Calculations on a surface Ir atom (bonded to 9 Ir, and to N of the adsorbate; 0.2 Å above the adsorbate-free surface's top heavy atom; one of 2 alike) beside intact adsorbed Ta(NMe2)5 on Ir(111) (clean surface) (θ = 0.98 nm⁻²) with r²SCAN+rVV10 (remark: partly dissociated, with a bond stretched by over 18%) yield a min. Ir-Ir bond distance of 2.71 angstrom, a length of the longest iridium–iridium bond of 2.83 angstrom and a d(Ir–N_ads) of 2.18 angstrom.